DFT results

Formula	Symmetry	Theory	States at the Fermi level [per eV per atom]
AlHo2Si2	Immm	r2SCAN	0.44
CaNi2Ga9	P6/mmm	r2SCAN	0.36
Te4Zr5	I4/m	r2SCAN	0.62
C2Hf4Pd	Cmcm	r2SCAN	0.42
La5Mg3	Cmmm	r2SCAN	1.24
Al2GePt5	Pbam	r2SCAN	0.40
ordered Nb2In0.5Ga0.5B	P-6m2	r2SCAN	0.28
GaIrRhSc	F-43m	r2SCAN	0.11
S5SbSr2Zn	Cmc2_1	r2SCAN	0.36
AgCRhSr2	P4/mmm	r2SCAN	0.32
Co2FeIr9	P4/mmm	r2SCAN	0.83
CrIr6V	P-6m2	r2SCAN	0.57
CrMn4Ta	F-43m	r2SCAN	0.63
Sr2Te6Y3	C2/m	r2SCAN+rVV10	0.29
La4ScZn	P4/mmm	r2SCAN	1.03
Ba3Pd4Ga4	I-43m	r2SCAN	0.57